HSE06 hybrid DFT run on orthorhombic V₃W₃Mo₂(100) surface in Immm, no. 71, film thickness 4.6 Å (remark: doubtful: it includes the strain energy of another functional's geometry) finished: E_surf = 3.79 J m-2
HSE06 hybrid DFT run on tetragonal CoPtNi₃(110) surface in I4mm, no. 107, film thickness 5.5 Å (remark: doubtful: it includes the strain energy of another functional's geometry) finished: E_surf = 1.56 J m-2
DFT (PBEsol) run on tetragonal Ba₂MnO₄(100) surface in I4/mmm, no. 139, film thickness 9.8 Å (remark: not the ground state) finished: E_surf = 0.96 J m-2
HSE06 hybrid DFT run on orthorhombic BaZnInGa₂(010) surface in Imm2, no. 44, film thickness 11.3 Å (remark: doubtful: it includes the strain energy of another functional's geometry) finished: E_surf = 0.71 J m-2
AM05 run on β-RbCrCl₃(100) surface, film thickness 6.0 Å (remark: not the ground state; doubtful: it includes the strain energy of another functional's geometry) finished: E_surf = 0.14 J m-2
BEEF-vdW run on tetragonal cadmium(II) fluoride(110) surface in P4₂/mnm, no. 136, film thickness 10.8 Å (remark: doubtful: it includes the strain energy of another functional's geometry) finished: E_surf = 0.47 J m-2
r2SCAN+D4+SOC run on rhombohedral K₂Na₂HgAs₂(112̄0) surface in R3̄m, no. 166, film thickness 10.6 Å finished: E_surf = 0.32 J m-2
HSE12s run on tetragonal ZnSb₂(100) surface in P4₃2₁2, no. 96, film thickness 8.9 Å (remark: doubtful: it includes the strain energy of another functional's geometry) finished: E_surf = 0.49 J m-2